formula  symmetry  system  measured  functional  remark  formation enthalpy [eV atom⁻¹]
Lu$_{4}$O$_{3}$Se$_{3}$  Cm  -  -  revPBE+D3(BJ)  doubtful: it includes the strain energy of another functional's geometry  -2.65
Li$_{2}$TaNbO$_{6}$  R-3  -  -  rSCAN  doubtful: it includes the strain energy of another functional's geometry  -2.91
Lu3Fe4Sn4  Immm  -  -  DFT-PBE  -  -0.24
TaZrCN  R3m  -  -  PET-OMat-S (machine-learned potential)  -  -1.15
Ba$_{2}$ZrTiO$_{6}$  P4/mmm  -  -  SCAN  doubtful: it includes the strain energy of another functional's geometry  -3.58
GaAl$_{2}$N$_{3}$  Cm  ordered, space group Cm, 39% unlike pairs  -  PBE+D3  doubtful: it includes the strain energy of another functional's geometry  -1.09
Ta$_{3}$Nb$_{3}$C$_{2}$As$_{4}$  P-3m1  -  -  MACE-MPA-0 (machine-learned potential)  -  -0.29
PbSi$_{4}$C$_{5}$  I-4  -  -  DFT-PBE  doubtful: it includes the strain energy of another functional's geometry  0.14
PtCuAl  I4mm  -  -  DFT-PBE  doubtful: it includes the strain energy of another functional's geometry  -0.54
CsAgF3 perovskite  I4/mcm  -  -  DFT-PBE  -  -1.89
LiAgS  F-43m  -  -  MACE-MPA-0 (machine-learned potential)  -  -0.68
Re$_{3}$Mn$_{3}$In$_{2}$C$_{2}$  Pmmm  -  -  DFT-PBEsol  not the ground state  0.20
scandium arsenide (ScAs)  F-43m  -  ScAs (NaCl type, Fm-3m): formation enthalpy -272.7 kJ/mol, or -1.413 eV/atom (298 K)  DFT (r2SCAN)  -  -1.11
InAgO  Cmme  -  -  DFT-PBE  -  -0.32
ZrGeSi$_{2}$O$_{8}$  I-4  -  -  DFT-PBE  doubtful: it includes the strain energy of another functional's geometry  -2.40
SiGe  Cm  -  -  DFT-PBE  -  0.02
SrCaHfZrO$_{6}$  F-43m  -  -  MACE-MPA-0 (machine-learned potential)  -  -3.38
niobium dioxide (NbO$_{2}$)  I4$_{1}$/a  -  NbO2 (deformed rutile, I41/a): formation enthalpy -190.4 kcal/mol (298.15 K, third-law analysis of data at 1673-1823 K, H2 reduction equilibrium)  AM05  doubtful: it includes the strain energy of another functional's geometry  -2.51
Pd$_{3}$NiGe$_{2}$Si$_{2}$  Pm  -  -  DFT-PBE  doubtful: it includes the strain energy of another functional's geometry  -0.44
NiAg  R-3m  -  -  DFT-PBEsol  doubtful: it includes the strain energy of another functional's geometry  0.30
Ge$_{8}$SSe$_{7}$  Pm  -  -  DFT (LDA)  -  -0.30
strontium digallide (SrGa$_{2}$)  P6/mmm  -  -  TPSS  -  -0.52
Ga$_{4}$NPAs$_{2}$  Ama2  -  -  PBE+D3(BJ)  doubtful: it includes the strain energy of another functional's geometry  -0.27
AuGaTe$_{2}$  P-3m1  -  -  DFT (LDA)  -  -0.09